DFT (r2SCAN) run on ordered Cs0.5Rb2.5AuBr2 (space group C2/m, monoclinic), ε_biax = -0.5% in the (001) plane finished: average volume per atom = 42.8 Å3/atom
DFT-PBEsol run on Nb2CSi (space group Pmn21, orthorhombic) finished: E_form = -0.45 eV per atom